Relaxed structures from a DFT study of these cases:
- C on O's site with added H near the interface of amorphous SiO2 on amorphous InGaZnO4 (model 2)
- C on O's site near the interface of amorphous SiO2 on amorphous InGaZnO4 (model 2)

They can include metastable forms and reference structures, such as a clean host or a free molecule. Learned potentials proposed many of the starting structures, and made any amorphous part.

A periodic cell (CGa20HIn20O149Si35Zn20, charge +5), relaxed in r2SCAN:
246
Lattice="11 0 0 0 11 0 0 0 26.7144" pbc="T T T"
O 3.316 9.012 0.107
Zn 8.795 0.959 0.211
O 7.039 3.902 0.327
Zn 5.723 0.157 0.708
O 9.693 10.336 0.736
Zn 10.077 3.446 0.822
O 6.888 7.086 0.905
O 9.908 7.584 0.936
O 6.897 9.601 0.898
Ga 2.557 10.483 1.097
Zn 2.603 7.551 1.256
Zn 0.075 6.075 1.359
Zn 2.04 2.701 1.547
O 3.944 6.277 1.74
O 0.665 4.122 1.786
O 9.125 5.133 1.845
O 4.253 10.91 1.804
O 1.322 9.25 1.924
O 8.737 2.244 1.972
In 8.793 8.931 2.046
Zn 0.054 10.902 2.006
O 1.687 0.888 2.245
In 6.724 3.18 2.336
H 6.332 9.271 2.299
In 5.688 6.858 2.616
O 1.327 6.762 2.925
O 2.874 3.366 3.174
O 5.952 8.956 3.173
O 9.519 10.626 3.346
In 2.964 5.453 3.387
Ga 9.276 1.46 3.519
Ga 8.613 5.791 3.466
Ga 4.537 10.169 3.533
O 6.792 5.215 3.55
O 8.274 7.617 3.598
Ga 1.496 8.516 3.701
Zn 4.569 2.493 3.759
In 0.435 3.909 3.83
O 3.333 8.802 3.853
O 6.827 0.351 4.231
Zn 1.813 0.951 4.283
O 10.886 1.983 4.267
O 3.976 0.655 4.473
O 4.541 6.434 4.464
O 9.738 4.846 4.628
O 0.91 10.069 4.732
O 8.236 1.837 5.097
Zn 7.14 8.559 5.077
C 7.098 1.124 5.16
O 1.698 4.895 5.238
Zn 9.976 10.346 5.213
O 4.624 3.79 5.325
Ga 5.86 5.23 5.282
Ga 3.735 7.888 5.504
O 1.674 7.775 5.574
O 5.196 9.199 5.8
O 2.3 1.969 6.009
Ga 2.939 3.741 6.113
O 6.67 6.835 6.136
O 8.634 9.321 6.053
O 6.358 1.305 6.203
In 9.248 3.652 6.415
O 7.183 4.342 6.379
In 4.439 0.127 6.491
In 0.438 6.295 6.462
Ga 1.147 9.517 6.569
O 10.886 0.225 6.898
O 3.986 6.933 7.064
O 9.598 5.632 7.232
O 2.786 9.924 7.21
Ga 0.976 1.706 7.287
O 0.074 3.317 7.376
Ga 7.746 5.969 7.398
Zn 6.539 2.847 7.508
Zn 5.648 7.936 7.478
O 10.99 8.397 7.577
Ga 9.122 8.827 7.758
O 3.098 4.207 7.854
Zn 9.357 0.756 8.078
O 8.42 2.457 8.074
O 1.231 6.082 8.405
Ga 3.144 6.062 8.434
O 4.506 0.722 8.478
O 8.079 7.52 8.494
Zn 3.512 2.567 8.837
O 1.775 1.546 8.922
O 8.675 10.177 8.894
Zn 0.307 4.461 9.037
O 5.519 8.94 9.01
O 5.591 3.076 9.097
O 7.352 5.181 9.073
In 3.61 9.807 9.197
Ga 0.789 7.891 9.392
O 2.7 7.821 9.598
O 4.389 5.875 9.796
O 10.086 1.469 9.944
Ga 8.716 2.786 9.946
Ga 8.809 6.176 9.894
Ga 5.795 4.685 10.002
O 0.656 9.673 10.08
O 10.331 7.212 10.227
O 9.618 4.415 10.258
Zn 9.911 10.461 10.43
In 5.351 1.358 10.518
Ga 0.843 1.912 10.456
In 6.999 8.839 10.462
O 3.73 2.644 10.793
O 1.121 3.764 10.781
O 7.474 2.136 11.129
O 3.579 10.671 11.074
Ga 3.82 7.093 11.201
O 7.94 7.032 11.269
O 6.15 10.631 11.321
Ga 2.821 3.913 11.676
O 8.696 9.652 11.687
O 5.981 4.708 11.807
In 1.687 10.114 11.826
O 5.435 7.903 11.867
O 0.901 1.078 12.055
Zn 10.659 4.596 12.063
O 3.09 5.674 12.219
O 2.843 8.283 12.329
In 9.694 7.886 12.404
In 7.544 0.293 12.665
Zn 7.032 3.355 12.735
O 10.936 6.295 12.788
In 4.461 9.65 12.828
In 6.764 6.348 12.894
Zn 1.568 7.079 13.259
O 0.4 9.03 13.321
O 2.607 3.401 13.407
O 6.13 1.871 13.491
O 8.194 4.712 13.51
O 10.415 3.435 13.655
O 9.067 0.742 13.842
O 2.488 10.517 13.83
In 1.002 2.042 13.909
O 8.232 7.504 13.927
O 5.754 10.511 14.164
In 3.488 5.03 14.327
O 5.293 6.216 14.427
Si 1.191 9.848 14.535
Si 9.237 4.078 14.621
Si 5.628 1.023 14.808
O 0.209 0.064 14.998
O 2.224 6.505 15.093
Si 9.564 10.991 15.165
O 4.155 1.461 15.299
O 8.978 9.506 15.294
O 8.331 3.004 15.414
Si 8.217 8.098 15.443
O 4.07 8.236 15.647
O 1.664 2.454 15.736
O 9.869 5.033 15.769
Si 5.328 7.213 15.758
O 6.643 8.111 15.842
O 1.489 8.91 15.79
O 6.641 1.163 16.057
Si 2.569 7.756 16.106
Si 3.169 2.371 16.204
O 3.896 3.935 16.168
O 9.227 0.785 16.512
Si 8.029 1.863 16.52
O 8.967 7.279 16.586
O 5.088 6.178 16.971
Si 9.399 5.82 17.122
Si 4.626 4.713 17.468
O 3.133 1.948 17.742
O 2.56 7.482 17.67
O 8.152 5.087 17.845
O 5.873 3.836 17.91
O 8.01 2.445 18.01
O 10.546 6.03 18.227
O 0.708 0.755 18.383
Si 7.381 3.836 18.512
O 3.546 4.825 18.633
Si 1.956 1.744 18.835
Si 2.506 7.893 19.241
O 9.778 9.744 19.168
O 1.306 3.138 19.332
Si 10.764 0.02 19.496
O 2.92 9.428 19.502
Si 10.804 6.505 19.761
O 1.034 7.541 19.772
O 2.794 1.042 20.037
O 7.379 3.854 20.121
Si 3.723 5.412 20.146
O 3.526 7 20.094
O 9.818 1.112 20.265
O 9.589 7.387 20.404
Si 9.168 8.951 20.49
O 0.113 5.149 20.622
O 5.235 5.248 20.611
O 0.822 10.469 20.607
Si 2.42 10.56 20.551
Si 1.212 3.953 20.725
O 7.559 9.008 20.802
O 2.651 4.635 21.069
Si 6.386 4.376 21.282
O 7.593 0.517 21.733
Si 9.221 0.563 21.67
O 9.635 9.948 21.752
O 0.905 2.855 21.895
O 5.622 3.153 22.034
Si 7.067 9.985 22.021
O 5.474 9.82 22.139
O 2.966 10.413 22.052
O 7.181 5.308 22.305
O 9.83 1.475 22.867
Si 4.279 10.522 22.943
Si 0.248 2.181 23.184
O 8.62 7.365 23.25
O 4.768 1.004 23.35
Si 5.12 2.558 23.412
O 9.472 4.976 23.496
Si 8.096 5.848 23.488
O 7.626 9.712 23.553
O 1.062 1.094 24.128
O 3.75 3.235 24.062
Si 8.713 8.687 24.157
O 0.214 3.325 24.34
O 0.887 5.856 24.308
O 3.89 9.83 24.365
O 6.313 2.862 24.508
Si 10.655 4.808 24.537
O 10.206 9.171 24.51
O 3.167 7.267 24.815
O 7.348 5.728 24.904
Si 2.056 6.222 25.348
Si 3.925 8.595 25.362
Si 3.338 3.378 25.601
Si 0.949 1.267 25.729
O 5.479 8.27 25.654
O 8.118 8.312 25.68
O 2.76 4.854 25.915
Si 6.239 2.848 26.099
O 10.151 4.898 26.107
O 2.192 2.321 26.252
In 10.952 8.888 26.346
O 1.335 10.808 26.395
O 10.581 1.786 26.49
O 4.639 2.956 26.525
Si 6.78 8.329 26.544
O 6.862 1.382 26.617
O 1.303 6.989 26.605
In 8.262 5.723 26.691

A periodic cell (CGa20HIn20O149Si35Zn20, charge +5), relaxed in r2SCAN:
246
Lattice="11 0 0 0 11 0 0 0 26.7144" pbc="T T T"
In 8.253 5.729 0.014
O 3.368 8.985 0.112
Zn 8.746 0.842 0.202
O 6.938 3.921 0.228
Zn 5.702 0.111 0.452
O 6.764 9.606 0.715
Zn 9.991 3.361 0.837
O 9.585 10.169 0.771
O 9.76 7.365 0.925
O 6.936 7.151 0.98
Ga 2.438 10.425 0.984
Zn 2.654 7.511 1.243
Zn 0.147 6.078 1.393
O 4.131 0.134 1.475
Zn 1.906 2.692 1.494
O 3.996 6.239 1.745
O 0.55 4.134 1.827
O 8.726 2.084 1.931
O 8.744 4.799 1.893
O 1.306 9.204 1.912
H 4.003 0.944 1.984
Zn 10.963 10.762 2.035
In 8.5 8.831 2.052
O 1.6 0.843 2.15
In 6.882 3.369 2.273
In 5.618 7.032 2.678
O 1.42 6.76 2.92
O 2.834 3.3 3.129
In 2.996 5.394 3.374
O 6.387 8.829 3.438
O 9.459 10.563 3.364
Ga 9.249 1.401 3.527
Ga 8.653 5.702 3.48
O 6.777 5.424 3.639
Zn 4.681 2.572 3.702
O 8.845 7.507 3.674
Ga 1.635 8.536 3.672
O 3.519 8.787 3.754
In 0.477 3.785 3.88
Ga 5.027 10.002 4.062
Zn 1.907 0.86 4.154
O 6.74 0.306 4.282
O 4.03 0.639 4.313
O 10.903 1.858 4.262
O 4.473 6.414 4.533
O 9.704 4.625 4.583
O 1.003 10.073 4.719
Zn 7.586 8.297 4.989
O 8.171 1.792 5.095
C 7.02 1.124 5.186
O 1.707 4.866 5.246
Zn 10.044 10.357 5.187
O 4.63 3.806 5.284
Ga 5.857 5.288 5.302
Ga 3.701 7.876 5.514
O 1.731 7.807 5.573
O 4.946 9.396 5.882
O 2.418 1.927 6.064
Ga 2.98 3.759 6.13
O 8.737 9.337 6.1
O 6.261 1.369 6.194
O 6.696 6.933 6.164
In 9.241 3.672 6.438
O 7.155 4.405 6.421
In 4.151 0.404 6.502
In 0.487 6.317 6.479
Ga 1.146 9.547 6.583
O 10.896 0.244 6.896
O 9.604 5.679 7.143
O 4.034 7.041 7.122
Ga 0.999 1.705 7.3
O 2.671 10.099 7.337
O 0.107 3.329 7.352
Ga 7.751 6.017 7.428
Zn 5.696 8.123 7.4
Zn 6.533 2.873 7.521
O 0.044 8.395 7.601
Ga 9.187 8.842 7.804
O 3.171 4.26 7.852
Zn 9.365 0.772 8.078
O 8.425 2.476 8.071
O 1.274 6.092 8.415
O 4.504 0.797 8.514
Ga 3.195 6.122 8.455
O 8.143 7.537 8.533
O 1.783 1.635 8.945
Zn 3.526 2.643 8.894
O 8.71 10.198 8.919
Zn 0.361 4.463 9.043
O 5.567 8.988 9.016
O 5.622 3.118 9.13
O 7.389 5.21 9.101
In 3.663 9.845 9.21
Ga 0.828 7.924 9.425
O 2.73 7.855 9.622
O 4.406 5.896 9.835
O 10.098 1.5 9.947
Ga 8.846 6.203 9.926
Ga 8.729 2.818 9.951
Ga 5.827 4.726 10.03
O 0.663 9.701 10.111
O 9.657 4.436 10.249
O 10.377 7.224 10.256
In 5.375 1.395 10.535
Ga 0.847 1.946 10.483
In 7.027 8.863 10.48
Zn 9.927 10.502 10.465
O 3.759 2.684 10.837
O 1.144 3.797 10.81
O 7.497 2.17 11.145
O 3.6 10.698 11.094
Ga 3.842 7.119 11.232
O 7.971 7.057 11.297
O 6.171 10.663 11.331
Ga 2.839 3.945 11.714
O 8.713 9.677 11.712
O 6.002 4.742 11.835
In 1.709 10.143 11.843
O 5.459 7.933 11.883
O 0.907 1.104 12.076
Zn 10.685 4.624 12.081
O 3.106 5.705 12.256
In 9.715 7.914 12.435
O 2.863 8.311 12.354
In 7.557 0.315 12.688
Zn 7.046 3.38 12.755
O 10.949 6.317 12.823
In 4.481 9.68 12.84
In 6.783 6.378 12.921
Zn 1.586 7.104 13.282
O 0.42 9.054 13.341
O 2.612 3.431 13.441
O 6.143 1.895 13.509
O 8.209 4.737 13.527
O 10.428 3.454 13.669
O 2.502 10.548 13.848
O 9.079 0.754 13.866
In 1.014 2.063 13.935
O 8.247 7.533 13.954
O 5.772 10.533 14.178
In 3.501 5.057 14.361
O 5.305 6.248 14.451
Si 9.248 4.096 14.635
Si 1.208 9.874 14.554
Si 5.641 1.045 14.825
O 0.223 0.087 15.018
O 2.236 6.532 15.119
Si 9.58 0.008 15.19
O 4.169 1.479 15.319
O 9 9.522 15.332
O 8.341 3.02 15.425
Si 8.229 8.119 15.474
O 4.081 8.262 15.683
O 1.677 2.46 15.766
O 9.875 5.046 15.788
Si 5.339 7.239 15.785
O 1.504 8.939 15.812
O 6.654 8.137 15.87
O 6.656 1.178 16.073
Si 2.578 7.782 16.134
Si 3.182 2.381 16.232
O 3.904 3.948 16.19
O 9.244 0.808 16.534
Si 8.042 1.882 16.535
O 8.968 7.287 16.614
O 5.094 6.197 16.992
Si 9.406 5.828 17.142
Si 4.629 4.732 17.489
O 2.555 7.501 17.696
O 3.151 1.95 17.769
O 5.877 3.856 17.928
O 8.165 5.098 17.881
O 8.015 2.461 18.023
O 10.568 6.035 18.231
O 0.724 0.753 18.39
Si 7.383 3.846 18.535
O 3.536 4.843 18.642
Si 1.967 1.744 18.855
O 9.79 9.737 19.142
O 1.308 3.14 19.338
Si 2.497 7.905 19.269
Si 10.759 0.022 19.487
O 2.903 9.44 19.533
Si 10.8 6.508 19.77
O 1.026 7.548 19.801
O 2.787 1.044 20.073
O 7.361 3.84 20.144
O 3.517 7.01 20.119
O 9.788 1.106 20.233
Si 3.71 5.422 20.158
O 9.57 7.385 20.385
Si 9.15 8.95 20.453
O 0.101 5.15 20.628
O 5.226 5.256 20.607
O 0.797 10.488 20.626
Si 2.396 10.564 20.586
Si 1.201 3.955 20.73
O 7.535 9.01 20.733
O 2.638 4.641 21.078
Si 6.331 4.33 21.287
Si 9.182 0.561 21.637
O 7.555 0.51 21.695
O 9.596 9.945 21.724
O 0.881 2.854 21.892
O 5.503 3.101 21.962
Si 7.032 9.973 21.959
O 5.436 9.822 22.063
O 2.922 10.387 22.094
O 7.096 5.205 22.374
O 9.783 1.479 22.831
Si 4.268 10.485 22.938
Si 0.207 2.163 23.163
O 8.541 7.307 23.19
O 4.737 0.967 23.367
Si 5.031 2.537 23.368
O 9.407 4.923 23.531
Si 8.033 5.799 23.513
O 7.571 9.668 23.492
O 3.644 3.186 24.014
O 1.005 1.051 24.085
Si 8.645 8.629 24.096
O 0.177 3.285 24.341
O 0.789 5.831 24.348
O 6.223 2.904 24.432
O 3.969 9.758 24.369
O 10.146 9.092 24.465
Si 10.586 4.749 24.573
O 3.061 7.243 24.793
O 7.323 5.738 24.945
Si 3.912 8.507 25.346
Si 1.988 6.177 25.355
Si 3.262 3.314 25.564
O 5.419 8.006 25.625
O 8.064 8.268 25.624
Si 0.869 1.188 25.688
O 2.697 4.8 25.903
Si 6.184 2.837 26.026
O 10.101 4.809 26.148
O 2.107 2.262 26.223
In 10.759 8.745 26.339
O 1.232 10.704 26.307
O 6.867 1.393 26.496
O 10.512 1.697 26.467
O 4.572 2.875 26.46
Si 6.718 8.277 26.489
O 1.283 6.96 26.637

A periodic cell (CGa20In20O149Si35Zn20, charge +6), relaxed in r2SCAN:
245
Lattice="11 0 0 0 11 0 0 0 26.7144" pbc="T T T"
O 0.241 1.82 0.049
O 1.577 6.835 0.018
In 0.334 8.886 0.076
O 7.437 3.667 0.294
O 3.699 8.81 0.312
O 9.783 10.376 0.639
O 7.148 9.532 0.716
Zn 10.57 3.471 0.905
O 6.956 6.87 0.882
Zn 6.076 0.251 1.201
Zn 3.107 7.191 1.256
Ga 2.777 10.353 1.299
O 10.216 7.697 1.403
Zn 2.377 2.484 1.548
Zn 0.319 6.096 1.555
Zn 10.822 0.65 1.696
In 5.811 3.944 1.712
O 9.505 5.047 1.838
O 4.524 5.817 1.785
O 1.54 9.145 1.948
O 4.414 10.844 2.042
O 1.18 3.949 2.146
In 8.804 8.99 2.162
O 1.725 0.838 2.376
O 3.959 3.177 2.394
O 6.582 1.909 2.488
O 9.912 2.217 2.726
O 1.863 6.627 2.752
In 6.016 6.961 2.787
Ga 8.255 1.439 3.213
In 3.111 5.004 3.316
O 6.856 4.929 3.427
Ga 8.718 5.539 3.42
O 6.185 8.927 3.371
O 9.035 10.725 3.359
O 8.221 7.323 3.497
Ga 1.573 8.292 3.626
Zn 4.843 1.982 3.7
Ga 4.727 9.97 3.734
In 0.332 3.292 3.962
O 3.329 8.748 4.149
Zn 1.994 0.453 4.29
O 4.548 6.276 4.422
O 6.665 0.349 4.569
O 3.976 0.469 4.609
O 9.809 4.647 4.74
O 0.767 9.94 4.672
O 4.529 3.668 4.865
O 1.78 4.567 4.999
O 8.029 1.978 5.135
Ga 5.857 5.034 5.132
Zn 7.245 8.478 5.092
Zn 9.852 10.46 5.138
O 1.193 7.477 5.397
C 7.127 1.063 5.477
O 1.594 2.04 5.493
Ga 4.156 7.722 5.497
O 6.607 6.704 5.856
O 5.307 9.19 5.884
Ga 3.065 3.365 6.01
O 8.722 9.181 6.09
In 0.282 5.747 6.201
Ga 1.164 9.123 6.318
O 10.175 0.82 6.581
In 8.886 3.685 6.575
O 6.796 4.247 6.565
In 4.429 0.022 6.678
O 6.773 0.928 6.711
Ga 0.61 1.806 7.138
O 4.207 2.066 7.066
O 2.489 10.101 7.111
O 9.224 5.739 7.235
O 10.931 3.602 7.272
O 3.983 7.233 7.253
Ga 7.382 6.112 7.386
Zn 6.11 2.726 7.634
O 2.992 4.352 7.594
O 0.018 8.829 7.693
Zn 8.682 0.727 7.825
Zn 5.489 8.491 7.777
Ga 9.096 8.701 7.841
O 1.054 6.19 8.245
O 8.158 2.58 8.263
Ga 2.998 6.097 8.306
O 7.277 7.931 8.346
O 1.692 1.573 8.637
O 4.851 10.148 8.591
Zn 3.396 2.797 8.723
O 8.6 10.174 8.935
Zn 0.136 4.604 8.983
O 7.093 5.425 9.124
Ga 0.594 7.888 9.246
In 2.84 9.964 9.198
O 9.748 7.52 9.392
O 5.476 2.936 9.476
O 2.541 7.804 9.615
O 10.217 1.596 9.796
O 4.046 5.675 9.842
Ga 8.632 6.145 9.943
Ga 8.795 2.767 9.999
Ga 5.639 4.712 10.034
O 0.781 9.677 10.195
Zn 10.064 10.652 10.202
Ga 1.007 2.065 10.323
O 9.499 4.527 10.278
In 7.209 8.971 10.315
O 3.171 2.627 10.657
O 0.998 3.975 10.667
In 4.948 1.469 10.989
Ga 3.65 7.193 11.108
O 3.494 10.838 11.093
O 6.207 10.657 11.242
O 7.724 2.175 11.336
O 7.996 7.139 11.363
Ga 2.685 4.177 11.54
O 5.398 7.913 11.48
O 8.867 9.768 11.592
O 5.92 4.728 11.825
O 0.823 1.214 11.924
Zn 10.658 4.806 12.015
O 0.007 6.684 12.143
In 1.634 10.272 12.077
O 2.93 5.884 12.245
O 2.898 8.52 12.404
In 7.732 0.372 12.454
In 4.699 9.64 12.548
Zn 6.989 3.334 12.737
In 9.596 8.109 12.653
In 6.745 6.296 12.88
O 5.543 2.02 13.008
Zn 1.518 7.26 13.229
O 2.609 3.525 13.258
O 0.352 9.091 13.539
O 10.503 3.684 13.57
O 8.036 4.559 13.736
In 1.047 2.135 13.79
O 9.066 0.748 13.855
O 1.955 0.023 14.044
O 8.259 7.203 14.019
O 5.662 10.701 14.039
In 3.373 5.106 14.325
O 5.194 6.297 14.337
Si 5.374 1.252 14.487
Si 9.327 4.101 14.66
Si 0.941 10.023 14.818
O 8.8 9.372 14.915
O 2.12 6.635 15.037
O 3.957 1.568 15.171
Si 9.259 10.895 15.207
Si 8.156 7.994 15.45
O 6.506 1.888 15.454
O 10.833 10.934 15.531
O 8.928 2.83 15.553
O 1.526 2.638 15.661
O 9.883 5.213 15.713
Si 5.253 7.227 15.716
O 4.036 8.281 15.652
O 6.592 8.084 15.798
O 1.545 9.053 15.921
Si 2.54 7.819 16.121
Si 3.013 2.441 16.166
O 3.758 3.996 16.181
Si 7.869 1.919 16.361
O 8.411 0.407 16.453
O 8.962 7.384 16.679
O 5.018 6.177 16.906
Si 9.383 5.872 17.131
Si 4.542 4.74 17.468
O 8.085 5.064 17.65
O 3.031 1.882 17.654
O 2.561 7.399 17.654
O 7.811 2.419 17.873
O 5.796 3.875 17.884
O 10.44 5.998 18.33
Si 7.324 3.855 18.405
O 0.754 0.666 18.588
O 3.555 4.836 18.707
Si 2.039 1.652 18.912
Si 2.55 7.823 19.231
O 1.449 3.053 19.444
O 2.941 9.37 19.432
O 9.941 9.657 19.509
O 1.093 7.44 19.777
Si 10.926 10.941 19.789
Si 10.857 6.417 19.853
O 3.008 0.949 20.013
O 7.465 3.927 19.997
O 3.608 6.993 20.107
Si 3.813 5.408 20.223
O 9.975 1.018 20.578
O 9.728 7.29 20.646
Si 2.664 10.475 20.59
O 0.212 5.048 20.661
O 5.326 5.245 20.698
Si 1.343 3.892 20.819
Si 9.376 8.859 20.84
O 1.072 10.466 20.855
O 2.756 4.627 21.158
Si 6.554 4.381 21.251
O 7.801 8.931 21.299
Si 9.48 0.474 22.017
O 1.074 2.796 21.999
O 5.896 3.082 21.969
O 3.443 10.197 21.964
O 9.915 9.859 22.087
O 7.861 0.424 22.233
O 7.451 5.264 22.242
Si 7.408 9.891 22.561
O 5.863 9.63 22.82
Si 4.503 10.428 23.132
O 10.117 1.394 23.18
O 4.914 0.973 23.309
Si 0.544 2.137 23.353
Si 5.421 2.485 23.358
O 8.822 7.287 23.371
O 9.742 4.906 23.52
Si 8.325 5.721 23.497
O 4.135 3.269 24.041
O 8.16 9.708 24.13
O 1.436 1.065 24.227
O 1.138 5.823 24.332
O 6.684 2.682 24.396
O 0.518 3.298 24.475
Si 9.146 8.403 24.468
Si 10.919 4.777 24.586
O 3.939 9.854 24.553
O 7.553 5.498 24.881
O 3.372 7.255 24.886
O 10.634 8.759 24.877
Si 2.282 6.183 25.399
O 5.749 8.203 25.53
Si 4.159 8.553 25.47
Si 3.718 3.387 25.574
Si 1.448 1.204 25.837
O 3.052 4.811 25.911
O 8.417 7.895 25.884
Si 6.669 2.634 25.989
Zn 8.392 10.755 26.044
O 2.743 2.214 26.239
O 10.413 4.887 26.15
O 7.007 1.094 26.427
O 5.1 3.078 26.457
O 1.772 10.73 26.476
Si 6.952 8.138 26.565
In 8.478 5.578 26.687

A periodic cell (CGa20In20O149Si35Zn20, charge +5, net moment 1 μB), relaxed in r2SCAN:
245
Lattice="11 0 0 0 11 0 0 0 26.7144" pbc="T T T"
O 1.447 6.966 0.062
In 0.187 9.056 0.098
O 7.465 3.627 0.243
O 3.699 9.03 0.24
O 7.079 9.567 0.653
O 9.684 10.564 0.67
Zn 10.773 3.7 0.807
O 6.833 6.908 0.854
Zn 6.089 0.249 1.16
Ga 2.777 10.461 1.235
Zn 2.914 7.524 1.293
O 9.999 7.893 1.366
Zn 10.871 0.803 1.567
Zn 0.082 6.362 1.634
Zn 2.565 2.489 1.65
O 9.482 5.074 1.819
O 4.182 6.151 1.761
In 6.045 3.523 1.877
O 1.592 9.158 1.869
O 4.41 10.966 2.019
O 1.303 3.93 2.177
In 8.524 8.998 2.245
O 1.76 0.853 2.326
O 6.912 1.661 2.346
O 4.114 3.172 2.594
O 10.068 2.125 2.833
In 5.826 6.946 2.778
O 1.441 6.701 2.955
Ga 8.458 1.342 3.249
In 2.949 5.171 3.158
O 6.273 8.977 3.339
O 6.742 4.806 3.411
Ga 8.593 5.436 3.422
O 8.055 7.192 3.456
O 8.912 10.575 3.55
Ga 1.653 8.41 3.642
Ga 4.71 9.936 3.603
O 3.528 8.52 3.735
In 0.289 3.414 3.987
Zn 4.618 1.92 4.109
Zn 1.916 0.504 4.251
O 4.494 6.107 4.445
O 3.802 0.214 4.676
O 9.599 4.492 4.683
O 0.868 9.852 4.713
O 6.201 0.758 4.771
O 1.716 4.725 4.958
O 8.147 1.795 5.145
Zn 7.243 8.256 5.102
O 4.479 3.506 5.214
Ga 5.784 4.897 5.203
Zn 9.867 10.231 5.208
C 7.175 0.989 5.541
O 1.599 2.098 5.462
Ga 3.873 7.533 5.496
O 1.95 7.639 5.61
O 6.657 6.501 5.852
O 5.217 8.881 5.879
Ga 2.805 3.583 5.961
O 8.826 8.83 6.043
In 0.286 6.184 6.259
Ga 1.384 9.247 6.444
O 10.433 0.456 6.646
In 8.943 3.619 6.554
O 6.833 4.078 6.584
O 7.208 0.433 6.678
In 4.724 10.742 6.681
Ga 0.665 1.701 7.145
O 10.903 3.393 7.288
O 4.124 6.777 7.257
O 2.751 10.056 7.309
O 4.674 1.599 7.413
O 9.234 5.588 7.427
Ga 7.383 5.89 7.401
O 0.142 8.535 7.561
O 2.946 4.09 7.692
Zn 5.563 8.007 7.683
Zn 8.889 0.637 7.818
Zn 6.258 2.595 7.825
Ga 9.156 8.518 7.843
O 8.204 2.448 8.25
O 1.134 6.092 8.326
O 7.416 7.706 8.323
Ga 3.027 5.855 8.39
O 1.738 1.446 8.612
Zn 3.492 2.462 8.651
O 5.231 9.582 8.788
Zn 0.061 4.532 8.895
O 8.668 10.034 8.867
O 6.998 5.314 9.163
Ga 0.688 7.81 9.283
In 3.163 9.768 9.32
O 9.85 7.458 9.408
O 10.254 1.523 9.736
O 5.569 2.834 9.664
O 2.656 7.702 9.669
Ga 8.585 6.151 9.854
Ga 8.849 2.72 9.987
O 3.898 5.379 10.023
Ga 5.623 4.601 10.145
In 7.034 9.082 10.12
O 0.826 9.573 10.147
Zn 10.111 10.571 10.149
O 9.466 4.514 10.246
Ga 1.072 2.024 10.273
O 3.127 2.518 10.602
O 0.989 3.937 10.608
In 4.903 1.468 11.146
O 3.531 10.77 11.136
O 7.914 7.19 11.238
Ga 3.592 7.167 11.254
O 7.845 2.196 11.391
Ga 2.724 4.196 11.379
O 6.184 10.652 11.361
O 8.868 9.803 11.513
O 5.324 7.837 11.624
O 0.804 1.173 11.875
O 5.879 4.702 11.932
Zn 10.644 4.774 11.94
In 1.603 10.236 12.034
O 10.968 6.662 12.116
O 2.779 5.88 12.291
In 7.808 0.375 12.424
In 9.546 8.097 12.473
O 2.848 8.521 12.481
In 4.684 9.593 12.691
Zn 7.062 3.35 12.765
In 6.707 6.362 12.818
O 5.652 1.988 13.089
O 2.737 3.463 13.111
Zn 1.413 7.237 13.272
O 0.285 9.102 13.492
O 10.549 3.703 13.557
In 1.118 2.154 13.691
O 8.101 4.627 13.702
O 9.028 0.824 13.903
O 8.227 7.299 13.926
O 1.944 0.017 14.003
In 3.354 5.068 14.25
O 5.58 10.669 14.176
O 5.177 6.261 14.33
Si 5.395 1.238 14.564
Si 9.368 4.139 14.636
Si 0.911 10.02 14.759
O 8.724 9.46 14.929
O 2.096 6.585 15.038
O 3.956 1.612 15.177
Si 9.258 10.946 15.23
Si 8.125 8.047 15.377
O 10.839 10.937 15.512
O 6.498 1.859 15.57
O 1.552 2.752 15.552
O 8.899 2.906 15.554
O 4.007 8.27 15.585
O 9.916 5.247 15.705
Si 5.233 7.222 15.674
O 6.56 8.095 15.735
O 1.513 9.027 15.846
Si 3.005 2.51 16.13
Si 2.516 7.806 16.067
O 3.77 4.045 16.161
Si 7.898 1.968 16.4
O 8.502 0.485 16.526
O 8.937 7.422 16.599
O 5.028 6.23 16.917
Si 9.368 5.93 17.088
Si 4.541 4.79 17.448
O 2.955 1.965 17.621
O 8.071 5.131 17.63
O 2.545 7.446 17.618
O 7.842 2.494 17.908
O 5.786 3.917 17.885
O 10.402 6.093 18.306
Si 7.317 3.927 18.4
O 0.675 0.781 18.553
O 3.538 4.902 18.677
Si 1.965 1.759 18.876
Si 2.507 7.919 19.173
O 1.391 3.166 19.41
O 2.915 9.467 19.356
O 9.857 9.772 19.485
O 1.037 7.582 19.715
Si 10.864 0.039 19.753
Si 10.82 6.536 19.817
O 2.932 1.05 19.975
O 7.433 4.018 19.996
O 3.537 7.085 20.077
Si 3.783 5.506 20.178
Si 2.614 10.56 20.519
O 9.956 1.123 20.58
O 0.205 5.182 20.639
O 5.306 5.391 20.636
O 9.689 7.399 20.622
Si 1.317 4.006 20.786
Si 9.33 8.965 20.825
O 1.024 10.519 20.782
O 2.745 4.71 21.124
Si 6.496 4.495 21.219
O 7.76 9.046 21.292
O 5.767 3.228 21.929
O 3.393 10.282 21.891
Si 9.477 0.57 22.021
O 1.044 2.913 21.966
O 9.891 9.951 22.072
O 7.859 0.541 22.241
O 7.389 5.362 22.223
Si 7.371 10.014 22.549
O 5.815 9.8 22.763
Si 4.433 10.559 23.065
O 4.778 1.121 23.239
O 10.137 1.477 23.181
Si 0.541 2.268 23.336
Si 5.308 2.625 23.323
O 8.762 7.371 23.35
O 9.701 5.01 23.465
Si 8.272 5.804 23.475
O 4.063 3.414 24.071
O 8.086 9.787 24.113
O 1.479 1.238 24.21
O 6.598 2.804 24.325
O 1.079 5.972 24.346
O 0.493 3.445 24.438
Si 10.868 4.913 24.546
Si 9.058 8.48 24.463
O 3.877 9.954 24.469
O 7.504 5.536 24.852
O 3.272 7.377 24.923
O 10.532 8.88 24.889
Si 4.105 8.678 25.417
Si 2.188 6.313 25.461
O 5.683 8.271 25.455
Si 3.688 3.534 25.619
Si 1.452 1.35 25.823
O 8.323 7.92 25.845
Si 6.604 2.692 25.914
O 2.953 4.924 25.948
Zn 8.327 10.864 26.045
O 10.337 5.021 26.099
O 6.845 1.119 26.27
O 2.757 2.318 26.291
O 5.086 3.215 26.473
Si 6.86 8.164 26.52
O 1.687 10.863 26.458
O 0.226 1.993 26.698
In 8.373 5.599 26.685
